First-principles data

[vdW-DF2] Zn3TlInSe6 (R3): electron effective mass = 0.07 m_e